{"compound": "Pt3SiGe4", "space_group": "#160", "method": "vdW-DF-cx", "remark": "doubtful: it includes the strain energy of another functional's geometry", "E_f [eV/atom]": -0.04}
{"compound": "NbReSSe3", "space_group": "#156", "method": "DFT (LDA)", "remark": "doubtful: it includes the strain energy of another functional's geometry", "E_f [eV/atom]": -0.63}
{"compound": "NaLiZnS2", "space_group": "#156", "method": "DFT (r2SCAN)", "E_f [eV/atom]": -1.27}
{"compound": "BaSrYAsO6", "space_group": "F-43m", "method": "DFT (LDA)", "E_f [eV/atom]": -2.96}
{"compound": "InGeTe2", "space_group": "#166", "method": "SCAN", "E_f [eV/atom]": -0.17}
{"compound": "ZrRh2", "space_group": "Fd-3m", "method": "DFT (PBEsol)", "E_f [eV/atom]": -0.61}
{"compound": "V5Al", "space_group": "Cmmm", "method": "DFT (LDA)", "E_f [eV/atom]": -0.09}
{"compound": "HfWMo2Te8", "space_group": "#5", "method": "vdW-DF-cx", "remark": "doubtful: it includes the strain energy of another functional's geometry", "E_f [eV/atom]": -0.24}
{"compound": "YRh2NiB", "space_group": "#123", "method": "hybrid DFT (HSE06)", "E_f [eV/atom]": -0.89}
{"compound": "RbGaGeBr6", "space_group": "P312", "method": "MS0", "E_f [eV/atom]": -1.01}
{"compound": "SrLaAg2Si2", "space_group": "#164", "method": "r2SCAN+SOC", "E_f [eV/atom]": -0.52}
{"compound": "Nb2Ni2SiGe", "space_group": "Imma", "method": "DFT (LDA)", "E_f [eV/atom]": -0.65}
{"compound": "V3Ag2", "space_group": "#139", "method": "DFT (r2SCAN)", "E_f [eV/atom]": 0.16}
{"compound": "Ba2SiTe4", "space_group": "#11", "method": "DFT (r2SCAN)", "E_f [eV/atom]": -1.29}
{"compound": "AgHg2I5", "space_group": "P1", "method": "DFT (PBEsol)", "E_f [eV/atom]": -0.44}
{"compound": "BaPtGa2", "space_group": "#166", "method": "rev-vdW-DF2", "remark": "doubtful: it includes the strain energy of another functional's geometry", "E_f [eV/atom]": -0.67}
{"compound": "Pb2Zn2Se3Te", "space_group": "R3m", "method": "DFT (PBEsol)", "E_f [eV/atom]": -0.37}
{"compound": "Li3Ga3SSe5", "space_group": "Cm", "method": "r2SCAN+D3(BJ)", "E_f [eV/atom]": -0.78}
{"compound": "AsP3O4F4", "space_group": "P1", "method": "r2SCAN+D4", "E_f [eV/atom]": -1.95}
{"compound": "Y2CuTe", "space_group": "R3m", "method": "rev-vdW-DF2", "E_f [eV/atom]": -0.75}
{"compound": "FrRbSe4", "space_group": "#12", "method": "DFT (PBEsol)", "E_f [eV/atom]": -0.60}
{"compound": "Mg2La3In", "space_group": "#123", "method": "r2SCAN+rVV10", "E_f [eV/atom]": -0.28}
{"compound": "YLu3Sb2Se2", "space_group": "#8", "method": "DFT (PBEsol)", "E_f [eV/atom]": -1.38}
{"compound": "BaSr2Ca3Si2Cl4", "space_group": "#5", "method": "PET-OMat-S (machine-learned potential)", "E_f [eV/atom]": -1.47}